DFT results

Si(100) 2×1 with both atoms of every dimer bearing one H, etch step H2O2(g) → H2O (near the surface, with no covalent bond to it) + O (on the site's own Si and its neighbour Si), with the surface's Si-Si (the named bond) parted (the first reaction of H2O2 near the Si-Si dimer bond of (*Si)2(*SiH)Si(OH)), 1.18 nm² cell by r2SCAN+rVV10 → O···O separation in the transition state, a bond that is broken 1.68 Å, lower limit of the imaginary vibrational frequency at the transition state 352 cm^-1